We ran B2GP-PLYP-D3(BJ)//ωB97X-D3(BJ) on the OH⁺ + SiCl + 2e⁻ fragmentation channel of gas-phase SiCl(OH) under electron impact (remark: not checked against measurements) and found that its thermochemical onset at 0 K is 18.19 eV.